Q: What does SevenNet-0 (machine-learned potential) give for Pt2SiGe (space group Pmc21) (remark: without LO-TO splitting)?
A: The highest Γ-point phonon frequency is 366 cm⁻¹.

Task: estimate the PBE+D3(BJ) result for alpha-quartz SiO2 (space group P3121) (-1% biaxial strain in the (0001) plane).
Answer: electron effective mass 0.49 m_0
When SiO2 (amorphous) is measured, the electron mass is 0.5 m_e (film, tunnelling effective mass, thermally grown thin oxide, Fowler-Nordheim tunnelling).